Calculated properties

| compound | case | method | remark | result |
|---|---|---|---|---|
| (101)-oriented alpha-cristobalite SiO2 with 4.9 Q3 Si-OH surface sites per nm² | band of the O-C stretch of CH3 bonded to O (the 2nd highest in wavenumber of 3 such; one mode per cell) at the reacting site before the step O-Hf(OMe)3* + H2O → O-Hf(OH)(OMe)2* + MeOH (earlier: Hf(OMe)4 monomer binds at O-H and loses OMe as MeOH), in-plane cell area of 1.6 nm² | r2SCAN+rVV10 | - | mean length of the bonds involved in the stretch 1.415 Å; bond-projected interatomic force constant in Cartesian coordinates 21.3 eV/Å² |
| amorphous InGaZnO4 surface carrying 6.9 × 10¹⁴ OH/cm² | band of the O-H stretch of OH bonded to Ga (the lower in wavenumber of 2 such; one mode per cell) at the reacting site after the step O-GaMe2* + H2O → O-GaMe(OH)* + CH4 (earlier: GaMe3 binds at O-H and loses Me as CH4), in-plane cell area of 1.2 nm² | r2SCAN+rVV10 | one small patch, and a learned potential made the glass; the product may have lower forms | mean length of the bonds involved in the stretch 0.967 Å; bond-projected interatomic force constant in Cartesian coordinates 47.6 eV/Å² |
| β-Si3N4(0001) (NH2: 6.0 nm⁻², NH: 6.0 nm⁻²) | band of the antisymmetric Si-N stretch of NH bonded to two Si (mixed with the bend of NH bonded to two Si; 9 modes per cell), in-plane cell area of 1.5 nm² | r2SCAN+rVV10 | - | mean length of the bonds involved in the stretch 1.709 Å; bond-projected interatomic force constant in Cartesian coordinates 20.4 eV/Å² |
| otherwise H-covered Si(001)-2×1 | band of the symmetric Ge-H stretch of GeH2 bonded to Ge and Si (one mode per cell) at the reacting site after the step Ge2H6(g) → Ge2H5* + H* (at the two atoms of one dimer (bare Si and bare Si)), 2.4 nm² cell | rev-vdW-DF2 | the product may have lower forms | mean length of the bonds involved in the stretch 1.550 Å |
| HfO2(001) (monoclinic, hydroxylated, 7.6 bridging OH/nm²) | band of the O-H stretch of weakly hydrogen-bonded OH bonded to two Hf (one mode per cell) at the reacting site after the step O-H* + MoO2Cl2 → O-MoO2Cl* + HCl, in-plane cell area of 1.1 nm² | r2SCAN+rVV10 | the product may have lower forms | mean length of the bonds involved in the stretch 0.965 Å; bond-projected interatomic force constant in Cartesian coordinates 47.5 eV/Å²; length of the H···Cl hydrogen bond 2.48 Å |